r2SCAN run on Sc₄As₂Se₃ (#71) finished: net spin moment = 0.0 μB per atom
r2SCAN+rVV10 run on ordered BeTe₀.₈Se₀.₂ (#44) finished: net spin moment = 0.0 μB per atom
r2SCAN run on cubic perovskite ZrBaO₃ finished: net spin moment = 0.0 μB per atom
r2SCAN run on Mo₂B (#70) finished: net spin moment = 0.0 μB per atom
r2SCAN+U run on NiBa₃O₄ (#47) finished: net spin moment = 0.0 μB per atom
r2SCAN run on B2 IrLu (#221) finished: net spin moment = 0.0 μB per atom
PBEsol run on Sc4CON2 (P-3m1) (remark: the magnetic order is undecided) finished: net spin moment = 0.0 μB per atom
r2SCAN+rVV10 run on GeSi2As3 (Cm) finished: net spin moment = 0.0 μB per atom
r2SCAN+rVV10 run on PdBiLa₄Se₃ (#160) finished: net spin moment = 0.0 μB per atom
HSE06 run on KCaVO4 (P21/c) finished: net spin moment = 0.0 μB per atom
r2SCAN run on Sn₄Cd₃BaP₈ (#81) finished: net spin moment = 0.0 μB per atom
r2SCAN run on AlScO₃ (#185) finished: net spin moment = 0.0 μB per atom
vdW-DF-cx run on ordered W₀.₅Mo₀.₅S₄ (#1) finished: net spin moment = 0.0 μB per atom
r2SCAN run on SnAgKS₃ (#7) finished: net spin moment = 0.0 μB per atom
r2SCAN run on IrPt2 (P63/mmc) finished: net spin moment = 0.0 μB per atom
r2SCAN run on HfTeS (C2/m) finished: net spin moment = 0.0 μB per atom
r2SCAN run on WTa₄HfAs₆ (#156) finished: net spin moment = 0.0 μB per atom
r2SCAN run on MgS₂ (#58) finished: net spin moment = 0.0 μB per atom
HSE06+D3 run on LiGeN (#160) finished: net spin moment = 0.0 μB per atom
r2SCAN run on TiAgIn (F-43m) finished: net spin moment = 0.0 μB per atom
r2SCAN run on Na3IrB (P1) (remark: the magnetic order is undecided) finished: net spin moment = 0.0 μB per atom
r2SCAN+rVV10 run on Th₂As₃S (#51) finished: net spin moment = 0.0 μB per atom
r2SCAN+rVV10 run on CoZnS₂ (#115) finished: net spin moment = 0.0 μB per atom
r2SCAN+rVV10 run on PdSiS3 (C2/m) finished: net spin moment = 0.0 μB per atom